transition-state theory on r2SCAN+rVV10 run on amorphous SiO2 with 4.1×10¹⁴ OH/cm², reaction O-H* + Ru(acac)2(CO)2 → O-Ru(acac)(CO)2* + Hacac (Ru(acac)2(CO)2 = bis(acetylacetonato)dicarbonylruthenium) at a full inhibitor layer of bis(dimethylamino)dimethylsilane (bound by SiMe2(NMe2)2 + H* → SiC4H12N* + C2H7N; 2.1 per nm²), less one molecule per cell,, A = 1.45 nm², P = 10 Pa (remark: not checked against measurements; one patch of a glass that a learned potential made; the reference layer relaxed to a lower form; the slab has a lower form; with estimated vibrations) finished: decadic logarithm of the rate constant for release of the gaseous product from the surface in s⁻¹ at 250 °C = 11.0, log10 of the reaction probability per impingement at T = 250 °C = -14.9